Simulation summary

a Ge3≡Ge• dangling bond near the HfO<sub>2</sub>/Ge(001) interface (0.7 Å into the Ge from interface 2, the lower (001) face of Ge against HfO2, total charge 0, reaction: Ge-H + H2O → Ge-OH + H2) was studied in HISS + transition-state theory with a kT/h prefactor (remark: one path at one site in one model; may include a change elsewhere in the stack; not checked against measurements), where its order of magnitude, log10(k/s⁻¹), of the forward rate with zero-point vibrational energy correction at 125 °C equals -7.1, its order of magnitude, log10(k/s⁻¹), of the forward rate with zero-point vibrational energy correction at 400 °C equals 1.3, its decadic logarithm of the ZPVE-corrected rate constant of the reverse reaction in s⁻¹ at 125 °C equals -9.1 and its decadic logarithm of the ZPVE-corrected rate constant of the reverse reaction in s⁻¹ at 400 °C equals 0.1.
Ga<sub>C</sub> in 3C-SiC (q = -1) was studied in PBEsol (partly with r²SCAN force constants) + T-matrix (remark: not checked against measurements; the defect's scattering is probably a little low; a charged defect's resonance can depend on the cell's size), where its frequency of the lowest phonon-scattering resonance, sharp or broad, determined from scattering phase shifts equals 4.6 THz.
Within HSE06, tetragonal P42/nmc Hf<sub>0.5</sub>Zr<sub>0.5</sub>O<sub>2</sub> with Y substituting 12.5% of the cation sites and F substituting 6.25% of the anion sites (unstressed, disorder represented by a single Hf<sub>14</sub>Zr<sub>14</sub>Y<sub>4</sub>O<sub>60</sub>F<sub>4</sub> quasirandom cell) (remark: not checked against measurements; the tetragonal cell is distorted, and is tetragonal only on average; the cell is held, and may deform if free) is found to have an ε<sub>∞</sub> (mean) of 4.32.
Tc<sub>Si</sub> in β-Si<sub>3</sub>N<sub>4</sub> (μ<sub>tot</sub>(q = -3) = 2 μB, μ<sub>tot</sub>(q = -4) = 3 μB, q = -3 in a metastable atomic configuration) was studied in HISS (remark: one charge is never the lowest (negative U); an unsure charge correction; such values missed their lab check), where its vertical emission energy for radiative capture of an electron by the defect in charge state -3 equals 1.26 eV, its vertical photoionization energy for electron emission from charge state -4 equals 4.08 eV, its E<sub>em</sub>^vert (h⁺ capture, initial q = -4) equals 2.54 eV and its vertical photoionization energy for hole emission from charge state -3 equals 5.37 eV.
Within PBEsol + non-self-consistent spin-orbit coupling on rescaled r²SCAN geometries, a free-standing [100] NW (diameter 0.46 nm) of W<sub>2</sub>N (I4<sub>1</sub>/amd) (longitudinal transport at 300 K, one 6-atom W<sub>4</sub>N<sub>2</sub> unit per period) (remark: not checked against measurements; run without spin, though it may be magnetic) is found to have a ballistic conductance G<sub>b</sub> of 2.52 G₀, a ballistic conductance per unit cross-sectional area of 1.17 ×10¹⁵ S/m², an area-normalized ballistic conductance relative to bulk of 1.31 and a relative conductivity σ/σ<sub>bulk</sub> (constant-τ approximation, same τ for both) of 1.42.
Within detailed balance with unit sticking on rev-vdW-DF2, adsorbed N(CH<sub>3</sub>)<sub>3</sub> on Al/Ru-terminated RuAl(110) (remark: this method missed its lab check on binding energies) is found to have a log10 k<sub>des</sub> (s⁻¹) at 200 °C of 6.0, a log10 k<sub>des</sub> (s⁻¹) at 300 °C of 7.9 and a log10 k<sub>des</sub> (s⁻¹) at 400 °C of 9.1.
Within rev-vdW-DF2//r²SCAN+rVV10, the etch step (*Ge)2(*GeH)Ge(OH) + HF(g) + H2O(g) → (*Ge)(*GeH)GeF(OH) + *GeH + H2O(g) (HF breaking the Ge-Ge back bond, with H2O as the proton's relay) on Ge(100)-(2×1), with one OH and one H on each dimer, and every OH on the same side of the row (at the Ge that starts bonded to O at 1.80, Ge at 2.44, Ge at 2.45 and Ge at 2.52 Å, whose 2.44 Å bond breaks, 1.28 nm² cell) (remark: r2SCAN+rVV10 missed its lab check on barriers; a higher saddle may lie on the way) is found to have an activation barrier relative to the adsorbed reactants of 2.00 eV, a transition state energy E<sub>TS</sub> referenced to the free reactants of 0.46 eV and a reverse barrier height measured from the adsorbed product state of 1.06 eV.
The reaction OH* + H2S → SH* + H2O (surface group's replacement) on hydroxylated wurtzite ZnO(0001), with 5.6 bridging OH per nm² (1.08 nm² cell) was studied in ωB97M-V//r²SCAN+rVV10 (remark: not checked against measurements; a barrierless path may exist; a higher saddle may lie on the way; other bonds change too; the polar slab has an unscreened field; the product isn't quite the equation's; the saddle covers only a later part of the step), where its overall kinetic barrier for reaction and desorption (largest cumulative climb between any state and a later one) equals 1.02 eV.
Within G0W0@ωB97X-D3(BJ)//ωB97X-D3(BJ), gaseous HfClBr (name: bromochlorohafnium) (remark: not checked against measurements; spin-contaminated) is found to have an electron binding energy of occupied level 7, numbered downward from the highest with degenerate levels taken together of 24.7 eV.
Within transition-state theory on HSE06-D3(BJ)//r²SCAN+rVV10, the etch step (*O)Si(OH)3 + H2O(g) + H2O(g) → *OH + H2O(g) + Si(OH)4(g) (H2O breaking the last Si-O back bond, with a second H2O as the proton's relay; once the site has reacted with 2 H2O) on amorphous SiO<sub>2</sub> with 1.4 × 10¹⁴ free OH groups/cm² (Si center with Si-O distances of 1.62, 1.63, 1.63 and 1.64 Å before reaction, 1.64 Å bond cleaved, 1.45 nm² simulation cell) (remark: r2SCAN+rVV10 missed its lab check on barriers; a higher saddle may lie on the way; one patch of a glass that a learned potential made; one site of one small amorphous model; the barrier may be largely the molecule's release from another site; the products lie above the transition state; the surface is metastable, as it has a lower form) is found to have a log base 10 of the per-second reaction rate constant of the adsorbed species at 25 °C of -25.4, a log base 10 of the per-second reaction rate constant of the adsorbed species at 250 °C of -8.8 and a log base 10 of the per-second reaction rate constant of the adsorbed species at 600 °C of 0.0.
An In atom (bonded to 6 O; to 7 O without the defect; 2.50 Å from the defect) at interstitial H (charge -1; as a hydroxyl; nearest metals In at 2.4 Å, In at 2.5 Å, In at 2.5 Å, In at 2.6 Å and Ga at 3.0 Å) in In-Ga-O in the amorphous phase (In:Ga at. ratio 2:1) was studied in LAK on r²SCAN geometries (remark: such values missed their lab check, which had only other elements; a learned potential made the glass; metals trap two of the electrons, and in HSE06 such forms are almost never as stable as charge +1; includes a lasting rearrangement of the glass), where its ¹¹⁵In quadrupolar coupling constant C_Q equals 163 MHz.
Within DD-RSH-CAM, F<sub>As</sub> in InAl<sub>3</sub>As<sub>4</sub> (P-43m) (ordered alloy) is found to have a nearest-neighbour F–Al distance, charge state +2 of 1.89 angstrom, an off-center distance of the F dopant, charge state +2 of 0.95 angstrom, a nearest-neighbour F–Al distance, charge state 0 of 1.88 angstrom, an off-center distance of the F dopant, charge state 0 of 1.30 angstrom, a nearest-neighbour F–Al distance, charge state -2 of 1.66 angstrom and an off-center distance of the F dopant, charge state -2 of 1.23 angstrom.